[r2SCAN+rVV10] Ge16Sb10As6S68 glass (remark: a learned potential made the glass; this method failed its lab check; its conductivities tend to be low): k_AF (T = 100 K) = 0.140 W/(m K), k_AF (T = 150 K) = 0.155 W/(m K), k_AF (T = 200 K) = 0.163 W/(m K), k_AF (T = 250 K) = 0.168 W/(m K), k_AF (T = 400 K) = 0.174 W/(m K), k_AF (T = 500 K) = 0.175 W/(m K)
[r2SCAN+rVV10] Ga19Si11Te51Se19 glass (remark: a learned potential made the glass; this method failed its lab check; its conductivities tend to be low): k_AF (T = 100 K) = 0.112 W/(m K), k_AF (T = 150 K) = 0.117 W/(m K), k_AF (T = 200 K) = 0.118 W/(m K), k_AF (T = 250 K) = 0.119 W/(m K), k_AF (T = 400 K) = 0.120 W/(m K), k_AF (T = 500 K) = 0.121 W/(m K)
[r2SCAN+rVV10] Si0.6Al0.4O1.075N0.483 glass (remark: a learned potential made the glass; this method failed its lab check; its conductivities tend to be low): k_AF (T = 100 K) = 0.486 W/(m K), k_AF (T = 150 K) = 0.752 W/(m K), k_AF (T = 200 K) = 0.951 W/(m K), k_AF (T = 250 K) = 1.10 W/(m K), k_AF (T = 400 K) = 1.36 W/(m K), k_AF (T = 500 K) = 1.45 W/(m K)
[r2SCAN+rVV10] 49.1ZrO2–13.8La2O3–25.2SiO2–11.9Y2O3 glass (mol%) (remark: a learned potential made the glass; this method failed its lab check; its conductivities tend to be low): k_AF (T = 600 K) = 0.924 W/(m K)
[r2SCAN+rVV10] 35.2Ta2O5–31TiO2–28.2GeO2–5.6Nb2O5 glass (mol%) (remark: a learned potential made the glass; this method failed its lab check; its conductivities tend to be low): k_AF (T = 100 K) = 0.353 W/(m K), k_AF (T = 150 K) = 0.473 W/(m K), k_AF (T = 200 K) = 0.559 W/(m K), k_AF (T = 250 K) = 0.622 W/(m K), k_AF (T = 400 K) = 0.733 W/(m K), k_AF (T = 500 K) = 0.770 W/(m K)
[r2SCAN+rVV10] amorphous Hf53Al19Nb17Zr11 oxide (remark: a learned potential made the glass; this method failed its lab check; its conductivities tend to be low): k_AF (T = 600 K) = 1.03 W/(m K)
[r2SCAN+rVV10] amorphous Ge15P15Se35Te35 (remark: a learned potential made the glass; this method failed its lab check; its conductivities tend to be low): k_AF (T = 600 K) = 0.124 W/(m K)
[r2SCAN+rVV10] amorphous Zr65Ti22Ta13 oxide (remark: a learned potential made the glass; this method failed its lab check; its conductivities tend to be low): k_AF (T = 600 K) = 1.21 W/(m K)
[r2SCAN+rVV10] Al0.76Si0.24O0.861N0.506 glass (remark: a learned potential made the glass; this method failed its lab check; its conductivities tend to be low): k_AF (T = 600 K) = 1.78 W/(m K)
[r2SCAN+rVV10] C glass (density 2.484 g/cm³) (remark: a learned potential made the glass; this method failed its lab check; its conductivities tend to be low): k_AF (T = 600 K) = 3.15 W/(m K)
[r2SCAN+rVV10] B76N24 glass (density 2.393 g/cm³) (remark: a learned potential made the glass; this method failed its lab check; its conductivities tend to be low): k_AF (T = 600 K) = 2.36 W/(m K)
[r2SCAN+rVV10] 33.3In2O3–40SiO2–26.7WO3 glass (mol%) (remark: a learned potential made the glass; this method failed its lab check; its conductivities tend to be low): k_AF (T = 100 K) = 0.347 W/(m K), k_AF (T = 150 K) = 0.439 W/(m K), k_AF (T = 200 K) = 0.500 W/(m K), k_AF (T = 250 K) = 0.542 W/(m K), k_AF (T = 400 K) = 0.614 W/(m K), k_AF (T = 500 K) = 0.639 W/(m K)